| crystal | space group | case | functional | result |
|---|---|---|---|---|
| Sr2FeO3 | Immm | at 600 K | r2SCAN+U | lattice thermal conductivity (kL) 3.4 W m⁻¹ K⁻¹; lattice thermal conductivity κ_pure of isotopically pure material 3.4 W m⁻¹ K⁻¹; lattice thermal conductivity at a crystallite size of 100 nm 2.7 W m⁻¹ K⁻¹; lattice thermal diffusivity 1.3 mm²/s; constant-volume volumetric heat capacity ρc_v 2.65 MJ/(m³ K); heat-capacity-weighted anharmonic linewidth (% of frequency) 6.3 |
| Au1 Sn1 Tb1 | P63mc | - | DFT-HSE06 | undoped electrical conductivity over relaxation time along the a axis at 300 K 71 ×10¹⁸ per Ω m s; undoped electrical conductivity over relaxation time along the a axis at 600 K 73 ×10¹⁸ per Ω m s; undoped electrical conductivity over relaxation time along the a axis at 900 K 76 ×10¹⁸ per Ω m s; σc/τ (undoped, 300 K) 24 ×10¹⁸ per Ω m s; σc/τ (undoped, 600 K) 26 ×10¹⁸ per Ω m s; σc/τ (undoped, 900 K) 28 ×10¹⁸ per Ω m s |
| Cu1 Lu2 O4 | I4/mmm | - | r2SCAN and HSE06 | ωLO,max 729 cm⁻¹ |
| CaTi2O4-type magnesium chromite | - | - | r2SCAN+U | minimum Cr–O interatomic distance 1.95 Å; minimum Mg–O interatomic distance 2.02 Å |